- amorphous Al2O3 with 7.2 F per nm², surface Al atom (bonded to F and 4 O, and to F of the adsorbate; 1.8 Å below the adsorbate-free surface's top heavy atom) beside intact adsorbed CHF3, coverage 0.90 per nm²: r2SCAN+rVV10 (remark: one small patch, and a learned potential made the glass; the surface is metastable, as it has a lower form) bond length Al-F 1.82 Å, shortest bond length Al-O 1.82 Å, longest bond length Al-O 2.00 Å, bond length Al-F (to the adsorbate) 2.02 Å